Simulation summary

Crystal; Case; Functional; Remark; Bond length averaged over all bonds from a second-atomic-layer N atom to the host lattice [Å]
clean Si(001)-2×1 at an in-plane strain of +1.5%; neutral N atom on Si's site, 2.44 nm² supercell; r2SCAN+rVV10; "includes a rearrangement of the surface; the dopant has lost some of that site's bonds"; 1.84